{"formula": "matlockite-type BaBrF", "sg": "P4/nmm", "xc": "TDDFT on the F centre (PBE0, in an embedded cluster)", "TDDFT mean energy of the F-centre absorption band [eV]": 2.58, "TDDFT transition energy of the lowest F-center sub-band [eV]": 2.46, "splitting of the F-center band components at the TD-DFT level [eV]": 0.35}
{"formula": "antiperovskite trisodium oxybromide", "xc": "TDDFT on the F centre (PBE0, in an embedded cluster)", "TDDFT mean energy of the F-centre absorption band [eV]": 2.55, "TDDFT transition energy of the lowest F-center sub-band [eV]": 2.55, "splitting of the F-center band components at the TD-DFT level [eV]": 0.00}
{"formula": "Li5ICl4", "sg": "R-3m", "xc": "TDDFT on the F centre (PBE0, in an embedded cluster)", "TDDFT mean energy of the F-centre absorption band [eV]": 3.18, "TDDFT transition energy of the lowest F-center sub-band [eV]": 2.26, "splitting of the F-center band components at the TD-DFT level [eV]": 1.39}
{"formula": "Na2BrCl", "sg": "P4/mmm", "xc": "TDDFT on the F centre (PBE0, in an embedded cluster)", "TDDFT mean energy of the F-centre absorption band [eV]": 2.95, "TDDFT transition energy of the lowest F-center sub-band [eV]": 2.90, "splitting of the F-center band components at the TD-DFT level [eV]": 0.08}
{"formula": "NaRbS", "sg": "P4/nmm", "xc": "TDDFT on the F centre (PBE0, in an embedded cluster)", "TDDFT mean energy of the F-centre absorption band [eV]": 2.52, "TDDFT transition energy of the lowest F-center sub-band [eV]": 2.37, "splitting of the F-center band components at the TD-DFT level [eV]": 0.23}
{"formula": "Br₄Cs₆S", "sg": "R3̄c", "xc": "TDDFT on the F centre (PBE0, in an embedded cluster)", "TDDFT mean energy of the F-centre absorption band [eV]": 1.68, "TDDFT transition energy of the lowest F-center sub-band [eV]": 1.442, "splitting of the F-center band components at the TD-DFT level [eV]": 0.53}
{"formula": "F₇Mg₂Na₃", "sg": "I4/mmm", "xc": "TDDFT on the F centre (PBE0, in an embedded cluster)", "TDDFT mean energy of the F-centre absorption band [eV]": 3.43, "TDDFT transition energy of the lowest F-center sub-band [eV]": 3.20, "splitting of the F-center band components at the TD-DFT level [eV]": 0.69}
{"formula": "LiRbTe", "sg": "P4/nmm", "xc": "TDDFT on the F centre (PBE0, in an embedded cluster)", "TDDFT mean energy of the F-centre absorption band [eV]": 2.00, "TDDFT transition energy of the lowest F-center sub-band [eV]": 1.87, "splitting of the F-center band components at the TD-DFT level [eV]": 0.18}
{"formula": "aluminate sodalite Al₆O₁₂SeSr₄", "xc": "TDDFT on the F centre (PBE0, in an embedded cluster)", "TDDFT mean energy of the F-centre absorption band [eV]": 2.35, "TDDFT transition energy of the lowest F-center sub-band [eV]": 2.351, "splitting of the F-center band components at the TD-DFT level [eV]": 0.00}
{"formula": "niningerite (magnesium monosulfide)", "xc": "TDDFT on the F centre (PBE0, in an embedded cluster)", "TDDFT mean energy of the F-centre absorption band [eV]": 3.24, "TDDFT transition energy of the lowest F-center sub-band [eV]": 3.245, "splitting of the F-center band components at the TD-DFT level [eV]": 0.00}
{"formula": "rorisite (calcium chlorofluoride)", "sg": "P4/nmm", "xc": "TDDFT on the F centre (PBE0, in an embedded cluster)", "TDDFT mean energy of the F-centre absorption band [eV]": 3.02, "TDDFT transition energy of the lowest F-center sub-band [eV]": 2.836, "splitting of the F-center band components at the TD-DFT level [eV]": 0.56}
{"formula": "Na2LiCl3", "sg": "P-3m1", "xc": "TDDFT on the F centre (PBE0, in an embedded cluster)", "TDDFT mean energy of the F-centre absorption band [eV]": 3.19, "TDDFT transition energy of the lowest F-center sub-band [eV]": 3.04, "splitting of the F-center band components at the TD-DFT level [eV]": 0.23}
{"formula": "Ca4Al6O12Te", "sg": "I-43m", "xc": "TDDFT on the F centre (PBE0, in an embedded cluster)", "TDDFT mean energy of the F-centre absorption band [eV]": 2.42, "TDDFT transition energy of the lowest F-center sub-band [eV]": 2.421, "splitting of the F-center band components at the TD-DFT level [eV]": 0.00}
{"formula": "Ca4Al6O12S", "sg": "I-43m", "xc": "TDDFT on the F centre (PBE0, in an embedded cluster)", "TDDFT mean energy of the F-centre absorption band [eV]": 2.75, "TDDFT transition energy of the lowest F-center sub-band [eV]": 2.755, "splitting of the F-center band components at the TD-DFT level [eV]": 0.00}
{"formula": "K2NiF4-type F₄MgRb₂", "sg": "I4/mmm", "xc": "TDDFT on the F centre (PBE0, in an embedded cluster)", "TDDFT mean energy of the F-centre absorption band [eV]": 3.45, "TDDFT transition energy of the lowest F-center sub-band [eV]": 3.39, "splitting of the F-center band components at the TD-DFT level [eV]": 0.17}
{"formula": "I₂K₄O", "sg": "I4/mmm", "xc": "TDDFT on the F centre (PBE0, in an embedded cluster)", "TDDFT mean energy of the F-centre absorption band [eV]": 2.05, "TDDFT transition energy of the lowest F-center sub-band [eV]": 2.00, "splitting of the F-center band components at the TD-DFT level [eV]": 0.14}
{"formula": "LiRbSe", "sg": "P4/nmm", "xc": "TDDFT on the F centre (PBE0, in an embedded cluster)", "TDDFT mean energy of the F-centre absorption band [eV]": 2.33, "TDDFT transition energy of the lowest F-center sub-band [eV]": 2.18, "splitting of the F-center band components at the TD-DFT level [eV]": 0.23}
{"formula": "K2BrCl", "sg": "R-3m", "xc": "TDDFT on the F centre (PBE0, in an embedded cluster)", "TDDFT mean energy of the F-centre absorption band [eV]": 2.43, "TDDFT transition energy of the lowest F-center sub-band [eV]": 2.299, "splitting of the F-center band components at the TD-DFT level [eV]": 0.20}